DFT results

According to r2SCAN+rVV10, CaPdBr6 (space group R-3) has a magnetic moment per atom of 0.00 Bohr magnetons per atom.
At the PBE0 level, trilithium niobate (space group C2) shows a magnetic moment per atom of 0.00 Bohr magnetons per atom.
According to r2SCAN+rVV10, CsCuC2 (space group P42/mmc) has a magnetic moment per atom of 0.00 Bohr magnetons per atom.
According to PBEsol, K2Pb2S3 (space group I213) has a magnetic moment per atom of 0.00 Bohr magnetons per atom.
At the r2SCAN+rVV10 level, Na5Hg3 (space group P63/mcm) shows a magnetic moment per atom of 0.00 Bohr magnetons per atom.
According to r2SCAN+rVV10, Mg2Cu (space group Pnma) has a magnetic moment per atom of 0.00 Bohr magnetons per atom.
According to HSE06, PtGeS (space group P213) has a magnetic moment per atom of 0.00 Bohr magnetons per atom.
According to r2SCAN+rVV10, Na5VS4Cl2 (space group Amm2) has a magnetic moment per atom of 0.00 Bohr magnetons per atom.
According to r2SCAN+rVV10, CsScSn2O6 (space group P-31m) has a magnetic moment per atom of 0.00 Bohr magnetons per atom.
At the r2SCAN+rVV10 level, SrBeSiO4 (space group I-4) shows a magnetic moment per atom of 0.00 Bohr magnetons per atom.
According to r²SCAN, Ca2Pd2Au (space group Immm) has a magnetic moment per atom of 0.00 Bohr magnetons per atom.
At the optB88-vdW level, thorium tritelluride (space group Cmcm) shows a magnetic moment per atom of 0.00 Bohr magnetons per atom.
According to r²SCAN, Zr3P2Te (space group R-3m) has a magnetic moment per atom of 0.00 Bohr magnetons per atom.
At the HSE06 level, NaAuTe (space group Cmcm) shows a magnetic moment per atom of 0.00 Bohr magnetons per atom.
At the r²SCAN level, calcium squarate (space group C2/c) shows a magnetic moment per atom of 0.00 Bohr magnetons per atom.
At the r²SCAN level, Zr2AlO (space group P63/mmc) shows a magnetic moment per atom of 0.00 Bohr magnetons per atom.